Ta2MoCo9 (R-3m) was studied in DFT-r2SCAN, where its density of states N(E) averaged over approximately E_F ± 0.4 eV equals 0.808 states/eV per atom. Within DFT-r2SCAN, Zr substituting for Ru in 4H-BaRuO3 (P63/mmc) (1 in 8) is found to have a density of states N(E) averaged over approximately E_F ± 0.4 eV of 0.541 states/eV per atom. Within DFT-r2SCAN, a Zr(Hf) center (next to 6 N) in Hf2NbCN2 (P3m1) (1 in 8) is found to have a density of states N(E) averaged over approximately E_F ± 0.4 eV of 0.279 states/eV per atom. Within DFT (LDA), a neutral N vacancy in Ti2CN (P4/mmm) (32-atom cell) is found to have a density of states N(E) averaged over approximately E_F ± 0.4 eV of 0.309 states/eV per atom. An isolated sheet of nickel monosulfide was studied in DFT-r2SCAN, where its density of states N(E) averaged over approximately E_F ± 0.4 eV equals 0.998 states/eV per atom. Within DFT-PBE, an In(Co)^0 center in shandite Co3In2S2 (28-atom cell) is found to have a density of states N(E) averaged over approximately E_F ± 0.4 eV of 0.554 states/eV per atom. Cr substituting for Ni (4-fold site) in LaNi2As2 (Cmme) (1 in 12) was studied in MS2, where its density of states N(E) averaged over approximately E_F ± 0.4 eV equals 0.466 states/eV per atom, its spin polarization near E_F equals 1.70 %, its total spin magnetic moment of the cell equals 3.329 μ_B and its largest atomic spin magnetic moment equals 2.961 μ_B. A neutral Ti vacancy (next to 2 C and 4 N) in Ti4CN3 (Pm-3m) (32-atom cell) was studied in DFT-PBEsol, where its density of states N(E) averaged over approximately E_F ± 0.4 eV equals 0.321 states/eV per atom. Within DFT-PBEsol, Ti4Mn2BeOs (P4/mmm) (remark: doubtful) is found to have a density of states N(E) averaged over approximately E_F ± 0.4 eV of 0.830 states/eV per atom. A Sc(Ta) center in Ta2VC3 (I4/mmm) (25% Sc) was studied in DFT-r2SCAN, where its density of states N(E) averaged over approximately E_F ± 0.4 eV equals 0.415 states/eV per atom. rock-salt hafnium mononitride was studied in r²SCAN+SOC, where its density of states N(E) averaged over approximately E_F ± 0.4 eV equals 0.289 states/eV per atom. A Se(P) center in ordered Ga0.5In0.5P (C2/m) (1 in 18) was studied in DFT-r2SCAN, where its density of states N(E) averaged over approximately E_F ± 0.4 eV equals 0.396 states/eV per atom. An O(i)^0 center in ordered Hf0.5Zr0.5C (R-3m) (28-atom cell) was studied in DFT-PBEsol, where its density of states N(E) averaged over approximately E_F ± 0.4 eV equals 0.169 states/eV per atom. Ti3CrMo2N6 (P-6) was studied in RPBE, where its density of states N(E) averaged over approximately E_F ± 0.4 eV equals 0.297 states/eV per atom, its spin polarization near E_F equals 25.11 % and its largest atomic spin magnetic moment equals 0.533 μ_B. A neutral Ta vacancy in ZrTaC2 (P4/mmm) (32-atom cell) was studied in DFT-PBE, where its density of states N(E) averaged over approximately E_F ± 0.4 eV equals 0.236 states/eV per atom. A Sn(Pb) center in PbSiGe2 (R3m) (1 in 7) was studied in DFT (LDA), where its density of states N(E) averaged over approximately E_F ± 0.4 eV equals 0.099 states/eV per atom. Y substituting for Na in NaTh3 (Pm-3m) (1 in 8) was studied in DFT-PBEsol, where its density of states N(E) averaged over approximately E_F ± 0.4 eV equals 1.473 states/eV per atom. Within DFT-r2SCAN, a V(Pd)^0 center in Ti2IrPdSi4 (Pm) (32-atom cell) is found to have a density of states N(E) averaged over approximately E_F ± 0.4 eV of 0.443 states/eV per atom. Within PW91, an Y(Zr) center in zirconium disilicide (C2/c) (1 in 10) is found to have a density of states N(E) averaged over approximately E_F ± 0.4 eV of 0.221 states/eV per atom. Within BLYP, Pb substituting for Sn in beta-Sn (I41/amd) (12.5% Pb) is found to have a density of states N(E) averaged over approximately E_F ± 0.4 eV of 0.589 states/eV per atom. Within DFT-r2SCAN, a Se(N) center (site 1 of 4) in In2AlN2As (Pm) (25% Se) is found to have a density of states N(E) averaged over approximately E_F ± 0.4 eV of 0.175 states/eV per atom. Within DFT-PBE, HfTi2CN2 (I4mm) (remark: doubtful: the k-mesh, or the interpolation on it, may be too coarse) is found to have a density of states N(E) averaged over approximately E_F ± 0.4 eV of 0.316 states/eV per atom. Within RPBE, Nb substituting for Ti (next to 6 Al and 8 Ti) in Ti4MoAl3 (Cm) (under -3% of biaxial strain in the (100) plane (on the ordered crystal's own axes), 25% Nb) is found to have a density of states N(E) averaged over approximately E_F ± 0.4 eV of 0.852 states/eV per atom. Within DFT-PBE, S substituting for N in rock-salt TiN (Fm-3m) (1 in 16) is found to have a density of states N(E) averaged over approximately E_F ± 0.4 eV of 0.428 states/eV per atom.